When an In atom (neighbours O at 2.10, 2.13, 2.16, 2.25 and 2.39 Å; nearest metal Zn at 3.19 Å; 3.67 Å from the defect) at an O vacancy (charge +1; the missing O was bonded to 1 In, 1 Ga and 2 Zn; nearest metals Ga at 2.0 Å, In at 2.1 Å, Zn at 2.7 Å, Zn at 2.8 Å and In at 3.3 Å) in amorphous InGaZnO4 of low density (4.75 g/cm³) is calculated with r2SCAN meta-GGA (remark: not checked against measurements; a learned potential made the glass; this method's Ga and In couplings were 30 to 70% too small in two measured radicals; the isotropic part lacks core polarization; this form is never the stable one in HSE06), the isotropic ¹¹⁵In hyperfine coupling is 758 MHz, the principal ¹¹⁵In hyperfine value (smallest in size) is 729 MHz, the principal ¹¹⁵In hyperfine value (middle in size) is 733 MHz and the principal ¹¹⁵In hyperfine value (largest in size) is 813 MHz.